We ran r2SCAN+rVV10 on the reaction O-H* + MoOCl4 → O-MoOCl3* + HCl on a-SiO₂ slab with 4.1 surface OH per nm² (1.45 nm² periodic slab model) (remark: one patch of a glass that a learned potential made; the slab has a lower form) and found that its d_TS(H–Cl) of the bond formed in the reaction is 1.79 Å, its d_TS(Mo–O) of the bond formed in the reaction is 2.05 Å, its O–H separation at the saddle point for the bond that breaks is 1.05 Å, its Mo–Cl separation at the saddle point for the bond that breaks is 2.80 Å, its lower bound for the imaginary normal-mode frequency of the first-order saddle point is 129 1/cm and its zero-point energy difference between the transition state and the separated reactants is -0.10 eV.
When the reaction Si-H* + MoO2Cl2 → Si-MoO2Cl* + HCl (ligand exchange on a hydrogen-ended surface) on H-ended Si(110), one H bonded to each top-layer Si atom (1.25 nm² simulation cell) is calculated with r2SCAN+rVV10, the d(H–Cl) at the TS (bond formed) is 1.43 Å, the d(Mo–Si) at the TS (bond formed) is 2.71 Å, the transition-state interatomic distance of the Si–H bond broken in the reaction is 2.10 Å, the transition-state interatomic distance of the Mo–Cl bond broken in the reaction is 2.63 Å and the lower bound on the size of the imaginary frequency along the reaction coordinate at the TS is 272 1/cm.
When the reaction O-H* + ZrCl4 → O-ZrCl3* + HCl (first ligand exchange) on hydroxylated α-Al₂O₃(0001) surface (15.3 bridging OH nm⁻²) (1.37 nm² simulation cell) is calculated with r2SCAN+rVV10, the d(H–Cl) at the TS (bond formed) is 1.39 Å, the d(Zr–O) at the TS (bond formed) is 2.28 Å, the transition-state interatomic distance of the O–H bond broken in the reaction is 1.54 Å, the transition-state interatomic distance of the Zr–Cl bond broken in the reaction is 2.94 Å and the lower bound on the size of the imaginary frequency along the reaction coordinate at the TS is 215 1/cm.